Computed values

When Cu on Al's site in alpha-Al2O3 [R-3c] (charge -1, spin 1/2, about C1 symmetry) is calculated with r²SCAN on HSE06 geometries, the integrated spin density summed over all Al sites is 0.00 electrons, the integrated spin density summed over all Cu sites is 0.71 electrons and the integrated spin density summed over all O sites is 0.29 electrons.
When RuSi [Pm-3m] (in tension along [100], other stresses relaxed) is calculated with RPBE (remark: past the first instability in r2SCAN), the true stress at 8.8% elongation is 25.2 GPa, the true stress at 10% elongation is 25.4 GPa and the true stress at 12.5% elongation is 24.7 GPa.
We ran DFT-r2SCAN on a Zn atom (bonded to 3 O; to 4 O without the defect; 2.49 Å from the defect) at an O vacancy holding one H (charge +1; as H on metal; the missing O was bonded to 2 In and 1 Zn; nearest metals In at 2.1 Å, Zn at 2.5 Å, In at 2.6 Å, Zn at 2.9 Å and Zn at 3.7 Å) in underdense amorphous InGaZnO₄ of density 4.75 g/cm³ (remark: not checked against measurements; a learned potential made the glass; without the cell's charged background, about 0.2 eV higher per unit of positive charge; with the core hole its sign may differ) and found that its Zn 1s binding energy shift in the initial-state approximation, relative to the Zn mean in the pristine film is 0.81 eV and its change in the atom's initial-state Zn 1s binding energy on introducing the defect is 0.70 eV.
We ran TASK on r²SCAN+rVV10 geometries on a short-circuited Pt(001)/PbTiO₃(001)/Pt(001) capacitor with a tetragonal P4mm film (21 cation planes thick, ending in TiO2, fcc Pt strained to fit the film, abrupt single-domain model) (remark: the same calculation in r2SCAN+rVV10 missed its lab check; includes any change in the interface's bonding) and found that its Φn(P away from electrode) − Φn(P toward electrode) is 0.54 eV.
When an isolated neutral N–La atom pair (lowest-lying state found, measured from the free-atom dissociation limit) is calculated with scalar-relativistic CCSD(T) (remark: not checked against measurements), the V(r = 0.2 Å) is 7229.9 eV, the V(r = 0.25 Å) is 4445.7 eV, the V(r = 0.3 Å) is 2930.6 eV, the V(r = 0.35 Å) is 2040.1 eV, the V(r = 0.4 Å) is 1461.2 eV and the V(r = 0.45 Å) is 1060.5 eV.
We ran scalar-relativistic LDA on an isolated neutral Ne–Sb atom pair (lowest-lying state found, measured from the free-atom dissociation limit) (remark: not checked against measurements) and found that its V(r = 3 Å) is 0.014 eV and its V(r = 3.25 Å) is -0.019 eV.
When the extrinsic stacking fault (ESF) on (111) in carbon [Fd3̄m] (with a periodicity of 51 Å) is calculated with HSE06 on r²SCAN geometries (remark: a shift away from the gap comes only from the repetition), the calculated decrease in band gap is 0.001 eV, the valence band maximum relative to that of the perfect crystal is 0.037 eV and the conduction band offset relative to the perfect crystal (positive upward) is 0.035 eV.
When the band of the Si-H stretch of SiH3 bonded to O (3 modes per cell) at the reacting site after the step O-H* + SiH3(NiPr2) → O-SiH3* + HNiPr2 on hydroxylated (101) face of α-cristobalite SiO₂ with 4.9 OH nm⁻² present as single silanols (slab model with a cell area of 1.6 nm²) is calculated with DFT-PBEsol (remark: not checked against measurements; the product may have lower forms; rough, from few k-points), the in-plane IR intensity per cell (x + y) is 370 km/mol.
When [Ti(C₆H₆NO₆)(OH)(H₂O)](aq) (distorted octahedral, singlet, ligand bound by 1 amine N and 3 carboxyl O; ligand, in any protonation state: nitrilotriacetate) is calculated with B3LYP-D4/C-PCM with no outer waters, the highest harmonic vibrational frequency is 3814 cm-1.
When a freestanding ZrO₂ membrane with (111) faces and 3 cation layers, derived from the polar oIII polymorph (Pca2_1) (polar axis: c, adsorbates: none) is calculated with r²SCAN on r²SCAN+rVV10 geometries (remark: not checked against measurements; includes the effect of the field from its faces' net charge), the surface excess energy per unit area relative to the parent crystal, averaged over both sides is 1.292 J m-2 and the energy with respect to the bulk monoclinic (P21/c) phase is 665.1 meV per cation.
We ran harmonic transition-state theory on rev-vdW-DF2 on the reaction Hacac* → acac* + H* on Si-terminated PtSi(011) (axes b < a < c) (Hacac: acetylacetone (enol), acac: acetylacetonate) (remark: this method missed its lab check on barriers) and found that its log10 of the forward rate constant in s⁻¹ at 200 °C is 4.5, its log10 of the forward rate constant in s⁻¹ at 300 °C is 6.2, its log10 of the forward rate constant in s⁻¹ at 400 °C is 7.4, its log10 of the reverse reaction rate per site in s⁻¹ at unit coverages and 300 °C is -0.8 and its log10 of the reactive sticking coefficient at 300 °C is 0.0.
We ran DFT-PBEsol on the band of the Si-H stretch of SiH bonded to four Si (one mode per cell) at the reacting site after the step SiH4(g) → SiH3* + H* (at an adatom and the nearest rest atom (bare Si and bare Si)) on clean Si(111)-2×2 with adatoms (slab model with a cell area of 1.5 nm²) (remark: the product may have lower forms) and found that its harm. freq. is 2048 cm-1.